First-principles data

| formula | symmetry | system | functional | remark | result |
|---|---|---|---|---|---|
| ZnO (zinc(II) oxide) | - | interstitial silicon diffusion, wurtzite, q=+4 | r²SCAN | this method missed its lab check | barrier height for (0 0 1) in-plane migration 2.39 eV |
| SiC (carborundum) | - | interstitial cobalt diffusion, 4H, q=0, unpaired electrons: 1 | RPA+ on HSE06's orbitals | this method missed its lab check | barrier height for (0 0 1) in-plane migration 1.95 eV |
| BAs (boron monoarsenide) | - | interstitial bromine diffusion, zinc-blende, q=+1 | RPA+ on r2SCAN's orbitals | this method missed its lab check | migration energy barrier for 3D percolation 1.15 eV |
| In2O3 (indium sesquioxide) | - | germanium–vacancy pair moving on the indium sublattice, bixbyite, q=-2 | RPA+ on r2SCAN's orbitals | this method missed its lab check | migration energy barrier for 3D percolation 2.21 eV |
| hexagonal AlN (aluminium nitride) | P6_3mc | interstitial gold diffusion, wurtzite, q=+1 | HSE | - | migration energy for two-dimensional diffusion in the (0 0 1) plane 1.12 eV |
| CaF2 (calcium difluoride) | - | interstitial lithium diffusion, fluorite-type, q=+1 | r²SCAN | this method missed its lab check | migration energy barrier for 3D percolation 1.20 eV |
| Si (elemental silicon) | - | interstitial zirconium diffusion, diamond-cubic, q=0, unpaired electrons: 2 | RPA+ on HSE06's orbitals | At the lowest form or the saddle a carrier is only weakly bound, and spreads over much of the supercell; HSE06's own value at that k-point differs by 0.33 eV from that with the cell's usual sampling, so the defect's levels disperse or its state differs; The program warned of gap_may_close | migration energy barrier for 3D percolation 2.47 eV |
| tetragonal SnO (stannous oxide) | P4/nmm | chlorine–vacancy pair moving on the oxygen sublattice, tetragonal, q=+1 | HSE | - | migration energy for two-dimensional diffusion in the (0 0 1) plane 1.34 eV; highest transition-state energy among solute hops 0.62 eV |